DFT results

According to r²SCAN+rVV10, the etch step (*Si)2GeF2 + F2(g) → (*Si)GeF3 + *SiF (F2 breaking the Ge-Si back bond; once the site has reacted with 1 F2; Ge in place of the reacting Si atom) on dimer-reconstructed Si(100)-(2×1) surface with each dimer atom capped by one F (1.18 nm² cell) (remark: a ligand bridges two atoms, which the equation doesn't show; other bonds change too) has a difference in zero-point vibrational energy between the product and the separated reactants of 0.05 eV.

At the r²SCAN+rVV10 level, the etch step (*Ge)GeF3 + HF(g) → *GeH + GeF4(g) (HF breaking the last Ge-Ge back bond; once the site has reacted with 2 F2) on Ge(100)-(2×1), with one F on each dimer atom (1.28 nm² cell) (remark: may include the relief of strain in an etched pit) shows a zero-point correction ΔE_ZPE to the energy of reaction from isolated reactants to isolated products of -0.01 eV.

According to r²SCAN+rVV10, the reaction SiH4(g) + Cl* → SiH3* + HCl(g) (exchange with a surface group; the two bonds swap partners) at a surface Ge atom next to Si on Si(001) surface with a 2×1 surface unit cell and Cl termination (2.36 nm² cell) (remark: other bonds change too) has a difference in zero-point energy between the separated products and the separated reactants (products minus reactants) of -0.01 eV.